crystal  symmetry  system  functional  electronic density of states near the Fermi level (within about 0.2 eV) [states/eV per atom]
La3RhAl3Sn2  P-62m  (10-10) surface, 19.3 Å thick film  r2SCAN  0.454
Cu5Si  P-62m  -  HSE12s  0.256
PtPdTe4  C2/m  (110) surface, 7.9 Å thick film  HISS  0.259
MgIrP  Pnma  (100) surface, 9.5 Å thick film  r²SCAN+SOC  0.317